Calculated properties

Ce4In21Pd10 (C2/m, no. 12)
functional: r²SCAN
5s orbital population per In atom (occupied states): 1.1
centroid of the occupied In 5s PDOS (EF = 0): -5.74 eV
5p orbital population per In atom (occupied states): 2.0
centroid of the occupied In 5p PDOS (EF = 0): -3.15 eV

SrLaCuTe3 (Pnma)
functional: r2SCAN+rVV10
occupied Te 5s band centre relative to the VBM: -10.65 eV
5p orbital population per Te atom (occupied states): 4.9
occupied Te 5p band centre relative to the VBM: -2.26 eV

Pt2InSi2 (C2/m)
functional: r²SCAN
stiffness coefficient c44: 51.5 GPa
stiffness coefficient c55: 49.5 GPa
stiffness coefficient c66: 51.8 GPa
stiffness coefficient c15: -0.8 GPa
stiffness coefficient c25: -11.4 GPa
stiffness coefficient c35: -20.7 GPa

Al2HfNi4Zr (P-6m2, no. 187)
functional: r²SCAN
D(EF): 0.67 per eV per atom

Ca2LiScTe4 (P2/m, no. 10)
functional: r2SCAN+rVV10
computed min. direct gap: 0.73 eV
computed SOC-corrected band gap: 0.46 eV

Cu10Sn3 (P6_3/m, no. 176)
functional: r²SCAN
formation enthalpy: 0.0 eV atom⁻¹

AuGa2PdSr (I-4m2, no. 119)
functional: r²SCAN
unscreened free-electron (Drude) plasma energy: 5.43 eV
lowest principal unscreened plasma frequency: 5.15 eV
ħω of the lowest plasmon: 11.49 eV
plasmonic quality factor −ε1/ε2 at 633 nm: 0.97
solar absorptance αs (opaque): 29 %
fraction of daylight transmitted by a 10-nm-thick film: 39 %

C7H5NOS (P-1, no. 2)
functional: r2SCAN+rVV10
effective mass of electrons at an angle of 7° to the normal of the (100) plane: 2.1 m₀
effective electron mass along a direction 5° from [010]: 4.2 m₀

orthorhombic LiO2
functional: r²SCAN
stiffness coefficient c44: 21.5 GPa
stiffness coefficient c55: 37.7 GPa
stiffness coefficient c66: 61.3 GPa

KBeCmF6 (P2_1/m, no. 11)
functional: r²SCAN
average net Bader charge per K atom: 0.92 e
average net Bader charge per Be atom: 1.78 e
Bader partial charge averaged over Cm sites: 2.35 e
average net Bader charge per F atom: -0.84 e

Al8Fe2La (Pbam, no. 55)
functional: r²SCAN
formation enthalpy: -0.4 eV atom⁻¹

AlPtZr (Pnma, no. 62)
functional: r²SCAN
closest Pt–Al contact distance: 2.54 Å
closest Zr–Pt contact distance: 2.75 Å